compound, space group, system, method, remark, result
wurtzite ZnO with 4.17% Co on the cation sublattice, -, "stress-free, single Zn₄₆Co₂O₄₈ special quasirandom structure, collective polarization reversal through the hexagonal-BN-like intermediate", HSE06 on r2SCAN+rVV10 geometries, "not checked against measurements; a structure has almost no gap, so the k-mesh may be too coarse", polarization reversal barrier 132.4 meV per formula unit
α-germanium, -, "nearest-neighbor Sb_Ge–Va_Ge pair, at the measured lattice, charge 0, spin 1/2, about Cs symmetry, nucleus: Ge with 3 Ge at 2.47 Å, with the most spin", PBEsol on HSE06 geometries, another electronic state than HSE06's; the isotropic part lacks core polarization, isotropic hyperfine coupling A_iso of the ⁷³Ge nucleus -5.19 MHz; ⁷³Ge axial hyperfine parameter b (defined by A∥ = a + 2b) -0.71 MHz
"amorphous multicomponent oxide with In, Ga and Zn cations in a mole ratio of 5:1:3", -, "In atom (bonded to 5 O; 2.22 Å from the defect) at an O vacancy holding one H (charge +1; as H on metal; the missing O was bonded to 2 In and 2 Zn; nearest metals Zn at 1.9 Å, Zn at 2.0 Å, In at 2.2 Å, In at 2.4 Å and Ga at 3.3 Å)", LAK on r2SCAN geometries, "such values missed their lab check, which had only other elements; a learned potential made the glass", ¹¹⁵In C_Q -204 MHz
ZrSiO4, I41/amd, Ta on Si's site, HSE06, a further charge may be stable; this method missed its lab check, maximum stable charge state 1 e
cubic Y2O3, Ia-3, "Mn on Y's site, on the Y site with 6 O neighbours at a mean 2.28 Å, net spin 4 μB at charge 0 and 5 μB at charge -1", DD-r2SCAN, "the host also self-traps holes; such barriers missed their lab check, and real ones can be far lower", "non-radiative hole-capture barrier by Marcus theory, starting from charge state -1 0.26 eV"
amorphous InGaZnO₄ with 6.9 OH/nm², -, "band of the Ga-O stretch of O bonded to Ga and W (one mode per cell) at the reacting site after the step O-H* + WF6 → O-WF5* + HF, cell area 1.2 nm²", r2SCAN+rVV10, "such values missed their lab check in r2SCAN+rVV10; one small patch, and a learned potential made the glass; the product may have lower forms; less sure, as it couples to atoms that were held", harmonic frequency 457 1/cm
bare α-Al2O3(0001), -, "Cl atom (in Cl2OW; bonded to W, and to Al of the surface) of reacted WOCl4 (split into Cl2OW (on Al and O) and 2 × Cl (on Al)), coverage 0.73 per nm²", r2SCAN on r2SCAN+rVV10 geometries, other products may be lower, "net Bader charge of the chlorine atom in the ground state -0.70 e; net Bader charge of the core-ionized chlorine atom, core-hole charge included 0.02 e; Bader electron gain ΔN of the adsorbate in response to core ionization (overestimates the transferred charge) 0.23"
"Si(110):H, one H on each top Si atom, after substituting I for 7.2 H per nm²", -, "reaction H(surface) + 1/2 I2(g) → I(surface) + 1/2 H2(g), 1.25 nm² surface cell", RPBE//r2SCAN+rVV10, "r2SCAN+rVV10 missed its lab check on metals; a rebuilt layer, which a real surface needn't reach", average reaction energy from zero to this coverage -0.28 eV
amorphous Ga-Zn mixed oxide with a molar Ga-to-Zn ratio of 2:1, -, "O atom (bonded to 2 Ga and 1 Zn; 3.17 Å from the defect) at an O vacancy (charge 0; the missing O was bonded to 2 Ga and 1 Zn; nearest metals Ga at 1.4 Å, Zn at 1.7 Å, Ga at 1.8 Å, Zn at 3.3 Å and Ga at 3.5 Å)", LAK on r2SCAN geometries, such values missed their lab check; a learned potential made the glass, ¹⁷O quadrupole coupling C_Q (eQV_zz/h) 4.36 MHz
the reaction MoO2(acac)2* + H* → MoO2(acac)* + Hacac* on Mo(321) precovered with 7.8 H per nm², -, "1.67 nm² cell, Hacac: acetylacetone (enol), acac: acetylacetonate", optB88-vdW//rev-vdW-DF2, "the same calculation in rev-vdW-DF2 missed its lab check on clean surfaces' barriers; the barrier may be far too high, as the path may not begin at the reactant's lowest pose; DFT didn't follow the whole path", activation barrier with respect to the separately adsorbed reactants 1.47 eV
reactant complex of the gas-phase protolysis TaH2Cp2Cl + HCl → TaHCp2Cl2 + H2, -, total electron spin 0, PW6B95-D3(BJ)//ωB97X-D3(BJ), not checked against measurements, "H_rel (298 K, separated reactants as zero) -31.1 kJ mol⁻¹"
a single Rh adatom on monolayer 1T-ZrS2, -, -, transition-state theory on r2SCAN+rVV10, this method missed its lab check on barriers, "rate constant k_hop(25 °C) per path, easiest direction 0.0025 s⁻¹; rate constant k_hop(100 °C) per path, easiest direction 2.8 s⁻¹; rate constant k_hop(250 °C) per path, easiest direction 8700 s⁻¹; rate constant k_hop(400 °C) per path, easiest direction 740000 s⁻¹"
β-Si3N4(0001) with 6.0 NH2 and 6.0 NH per nm², -, "reaction N-H* + SiH3(NEt2) → N-SiH3* + HNEt2 (first ligand exchange), 1.50 nm² cell", HSE06-D3(BJ)//r2SCAN+rVV10 with a CCSD(T) cluster correction, r2SCAN+rVV10 missed its lab check on barriers, "Ea (from the adsorbed state) 1.37 eV; transition-state energy relative to the separated reactants 0.81 eV; activation barrier for the reverse reaction, starting from the adsorbed products 1.57 eV; overall barrier for reaction and desorption, taken as the largest uphill energy difference from any earlier to any later state 1.37 eV"
V_Si near the SiO₂/4H-SiC(112̄0) interface, -, "4-fold C-coordinated site in 4H-SiC, 3.8 Å away from interface 1", TASK, one site in one model; the same calculation in HSE06 missed its lab check, U_eff (q = -2) 0.55 eV; U_eff (q = -3) 0.56 eV
interstitial H near the interface of SiO2 on GaN(1-100), -, "1.9 Å into the amorphous SiO2 from interface 2, bonded to 1 O at charge +1, bonded to 1 Si at charge -1, Fermi level at the VBM of GaN, against H2 molecules", HISS, one site in one model; not checked against measurements, defect formation energy in charge state +1 -2.87 eV
"Si(OCH₃)₄ + OH → Si(OCH₂)(OCH₃)₃ + H₂O (abstraction, gas phase)", -, -, ωB97M-V//ωB97X-D3(BJ), -, enthalpy of reaction at 298 K -85.5 kJ mol⁻¹; ΔG of reaction at 100 °C and 1 bar -93.6 kJ mol⁻¹; ΔG of reaction at 200 °C and 1 bar -96.2 kJ mol⁻¹; ΔG of reaction at 300 °C and 1 bar -98.9 kJ mol⁻¹; ΔG of reaction at 400 °C and 1 bar -101.8 kJ mol⁻¹
4H-silicon carbide, -, "nearest-neighbor O_C–Va_C pair, h and k C sites, moment 0 μB for q = 0 and 1 μB for q = -1, metastable structure for q = 0", HISS, "such barriers missed their lab check, and real ones can be far lower", classical electron capture barrier at charge 0 from the configuration coordinate diagram 0.01 eV; Marcus barrier height for electron trapping at the defect with charge 0 0.01 eV
NH₂ on Al/Cu-terminated θ-CuAl₂(101), -, -, optB88-vdW//rev-vdW-DF2, the same calculation in rev-vdW-DF2 missed its lab check, "formation energy (reference species: NH₃(g), H₂(g)) -0.99 eV"
"w-Al₀.₆₇Sc₀.₃₃N(0001) capacitor (W(110) electrodes, shorted, V = 0)", -, "8 cation planes thick, ordered alloy with zigzag chains of the rarer cation, bcc W strained to fit the film, abrupt single-domain model, with 1/3 N removed for each outermost cation at its top interface, polarized away from the top interface", RPBE on r2SCAN+rVV10 geometries, not checked against measurements; includes any change in the interface's reconstruction, "energy change from the stoichiometric interface (relative to N2 at 0 K, uncorrected) 1.36 eV per N removed"
a-SiO₂ with F at an areal density of 4.1 × 10¹⁴ cm⁻², -, "etch step (*O)2SiF2 + HCl(g) → (*O)SiClF2 + *OH (HCl breaking the Si-O back bond; once the site has reacted with 1 HF), cleavage of the 1.60 Å bond of the Si initially coordinated by F at 1.56 and 1.57 Å and O at 1.60 and 1.60 Å, cell area 1.45 nm²", rev-vdW-DF2//r2SCAN+rVV10, "r2SCAN+rVV10 missed its lab check on barriers; one patch of a glass that a learned potential made; one site of one small amorphous model; the surface is metastable, as it has a lower form", "energy barrier from the adsorbed reactants to the transition state 1.24 eV; transition-state energy relative to the separated reactants 1.01 eV; Ea,rev 0.88 eV; overall Ea (max. rise from any state to a later state) 1.24 eV"
gas-phase protolysis MoH2Cp2 + CH3CH(CH3)OH → MoH(CH3CH(CH3)O)Cp2 + H2, -, -, PW6B95-D3(BJ)//ωB97X-D3(BJ), the same calculation in ωB97M-V missed its lab check on transition metals' reaction enthalpies, enthalpy of reaction at 298 K 23.2 kJ mol⁻¹
La-decorated O vacancy (2 adjacent Hf replaced with 2 La) in the vicinity of the a-HfO₂-on-a-InGaZnO₄ interface, -, distance from interface 1 into the amorphous HfO₂: 5.7 Å, HISS, one site in one model; shallow levels aren't counted, stable charge state q at EF = EV (amorphous InGaZnO₄) 2 e; stable charge q with the Fermi energy at the amorphous InGaZnO₄ conduction-band edge 0.00 e
Pd2Si, P-62m, "dissolved Sc, rich limits set by the pure elements or spontaneous vacancies, ignoring other compounds", optB86b-vdW on r2SCAN geometries, the same calculation in r2SCAN missed its lab check, "equilibrium activation energy Q for diffusion via Pd vacancies in the Pd-rich limit, measured from its lowest-energy site 4.23 eV; equilibrium activation energy Q for diffusion via Pd vacancies in the Si-rich limit, measured from its lowest-energy site 1.76 eV"
"H-transfer step from adsorbed HCN to the Rh(100) surface, HCN* → CN* + H*", -, -, RPBE//rev-vdW-DF2, -, "Ea from the adsorbed reactant 0.66 eV; apparent activation barrier, referenced to the gas-phase reactant -0.74 eV"
atomic H adlayer on the Al-terminated NiAl(100) surface, -, 10.6 H atoms per nm², RPBE on rescaled rev-vdW-DF2 geometries, the same calculation in rev-vdW-DF2 missed its lab check on pure metals; the clean slab may be magnetic, "E_ads per H atom (reference ½ H₂ gas, exothermic < 0) -0.20 eV"
an O vacancy in amorphous In-La oxide (In:La = 5:1), -, -, DD-PBE0, "a learned potential made the glass; leaves out levels buried in the valence band; some of its traps are shallow in r2SCAN, and may ionise in a larger cell", "σ_sites of the occupied KS defect level, charge 0 0.42 eV"
HfZrO₄ (HZO), Pc, "nearest-neighbor La_Hf–Mg_Hf pair, polar orthorhombic phase, Hf and Zr in alternate (001) planes, charge 0, spin 1/2, about C1 symmetry, nucleus: Zr with 7 O at 2.04 to 2.30 Å, 2.1 Å from the atom with the most spin", HSE06, "a lower, rearranged state exists; the isotropic part is numerically unsure by about 3 MHz; the isotropic part lacks core polarization", ⁹¹Zr isotropic hyperfine coupling constant 9.15 MHz
NiSi (nickel monosilicide), Pnma, "iridium diffusing by the vacancy mechanism, from Ir_Si plus V_Si, ground-state pair has Ir moved to the Ni sublattice, lattice parameters b < a < c", r2SCAN, not checked against measurements; activation energies built on it missed their lab check, "activation energy for migration in the [010] direction 1.65 eV; upper estimate of the hopping barrier for two-dimensional migration within the (100) plane 1.76 eV; Em (3D), upper bound 2.08 eV; highest saddle-point energy for solute jumps, relative to the most stable solute–vacancy pair 1.65 eV"
a 5-atom Bi cluster on bare MgO(100), -, lowest flat-lying form, r2SCAN+rVV10, the flat form isn't level, shortest Bi-Bi bond length in the cluster 2.85 Å; shortest adsorbate–O(surface) distance 2.63 Å; sum of the Bader charges of the cluster atoms -0.16 e; Hirshfeld-partitioned net spin moment on the supported cluster 0.7 μB; cluster–substrate binding energy excluding the relaxation of the detached cluster (positive = bound) 1.49 eV
ferroelectric orthorhombic hafnium oxide, -, "nearest-neighbor Ti_Hf–Zr_Hf pair, charge +1, spin 1/2, about C1 symmetry, nucleus: O with 2 Hf at 2.14 to 2.26 Å, 1 Ti at 2.15 Å and 1 O at 2.30 Å, with the most spin", HSE06, "a lower, rearranged state exists; the electron may be partly the host's own", p contribution to the site's PAW-sphere spin magnetisation 0.528 electrons
"amorphous multicomponent oxide with In, Ga and Zn cations in a mole ratio of 3:1:1", -, "Ga atom (neighbours O at 1.81, 1.82, 1.89 and 1.95 Å; nearest metal In at 3.00 Å), non-defective cell, melt-quench realization 6", r2SCAN, not checked against measurements; a learned potential made the glass, "Ga 1s binding energy shift without final-state effects, relative to the Ga average in the defect-free film 0.36 eV"
gaseous PbBr3, -, name: lead tribromide, binary-encounter-Bethe (BEB) theory on Hartree-Fock orbitals with an ωB97M-V threshold, "this method missed its lab check; too low, as an outer core shell is left out", peak total electron-impact ionisation cross-section 15.4 Å²